Computed values

Q: What does DFT-HSE06 give for Cr4CoRh (space group F-43m, no. 216) (1 + 1 superlattice)?
A: The density of electronic states g(E) within roughly 0.4 eV on either side of the Fermi level is 0.461 states/eV per atom.

Task: estimate the DFT-HSE06 result for ordered AgZn0.5Cd0.5In0.5Ga0.5 (space group Pm, no. 6) (1 + 1 superlattice).
Answer: V/N 19 Å3/atom

Task: estimate the BEEF-vdW result for Ca2Ir3Pb (space group R-3m).
Answer: density of electronic states g(E) within roughly 0.4 eV on either side of the Fermi level 0.865 states/eV per atom

Task: estimate the EAM (force field) result for Pt2Pd2Fe3Co3 (space group Pmm2, no. 25) (1 + 1 superlattice).
Answer: G_Hill 47.58 GPa, E_Hill 131.7 GPa, ν_VRH 0.384, aggregate compressional wave velocity V_P 4.503 km/s, polycrystalline shear wave velocity 1.956 km/s and θ_D from elastic constants 282.3 K

Q: What does WC give for BaGe2 (space group P-3m1)?
A: The reflectance at 589 nm is 47.94 %, the refractive index at 589 nm is 4.026, the extinction coefficient k at 589 nm is 2.382, the refractive index at 193 nm is 0.624 and the extinction coefficient k at 193 nm is 1.973.

Task: estimate the AM05 result for CoSi (space group Pmmn).
Answer: magnetization M 0.2 μ_B/atom

Task: estimate the DFT-r2SCAN result for ordered RhSn0.5Si0.5S (space group P-1, no. 2) (4 + 4 superlattice).
Answer: mass density 6.705 g/cm^3, average nearest-neighbor distance 2.355 angstrom, a 6.023 angstrom, unit cell dimension b 6.049 angstrom, c lattice constant 11.45 angstrom and Sn–neighbour distance averaged over the 4 closest atoms 2.590 angstrom

Task: estimate the DFT (LDA) result for NdHg (space group Pm-3m).
Answer: calculated band gap 0.0 eV

Q: What does SevenNet-0 (machine-learned potential) give for ordered TaVGe0.5Si0.5 (space group P4mm, no. 99)?
A: The G_Hill is 28.44 GPa, the E_Hill is 80.99 GPa, the elastic stiffness c11 is 172.7 GPa, the elastic stiffness c12 is 170.0 GPa, the elastic stiffness c13 is 166.2 GPa and the elastic stiffness c33 is 305.8 GPa.

Task: estimate the DFT-HSE06 result for half-Heusler TmPdSb (remark: doubtful: the run may have ended in a false, metastable or unconverged electronic or spin state).
Answer: magnetization M 0.6 μ_B/atom

Q: What does BEEF-vdW give for AlB2-type CrB2 (space group P6/mmm, no. 191) (remark: doubtful)?
A: The ΔH_f is -0.3 eV per atom.
When CrB2 (P6/mmm) is measured, the formation enthalpy is -31 kcal/mol (C32, hexagonal).

Q: What does SCAN give for Y4PdAuPb2 (space group Pm, no. 6) (1 + 1 superlattice)?
A: The density of electronic states g(E) within roughly 0.4 eV on either side of the Fermi level is 0.553 states/eV per atom.

Task: estimate the PET-OMAD-S (machine-learned potential) result for Hf2Zr2C (space group P4mm, no. 99) (2 + 2 superlattice).
Answer: ΔH_f -0.3 eV per atom

Task: estimate the DFT-PBEsol result for RhLiZnGa (space group Pm, no. 6) (1 + 1 superlattice).
Answer: density of electronic states g(E) within roughly 0.4 eV on either side of the Fermi level 0.299 states/eV per atom

Task: estimate the MACE-MPA-0 (machine-learned potential) result for Cu3Au-type PtCu3.
Answer: V/N 13 Å3/atom

Task: estimate the HISS result for ordered Ba0.25Sr0.75InAs (space group I4mm, no. 107).
Answer: calculated band gap 0.0 eV